Calculated properties

With EAM (force field), we obtain for the (111) face of awaruite (FeNi$_{3}$) (8.1 Å thick layer) a surface energy σ of 1.74 J m⁻².
Calculations on the (010) surface of NiSb2 (Pnnm) (6.3 Å film) with PBEsol yield a surface energy σ of 1.07 J m⁻².
With PBEsol, we obtain for the (010) surface of Al2GaP2As (Imm2) (17.6 Å film) a surface energy σ of 1.02 J m⁻².
Calculations on the (001) face of rutile GeO$_{2}$ (5.8 Å thick layer) with rigid-ion Morse (force field) yield a surface energy σ of 1.75 J m⁻².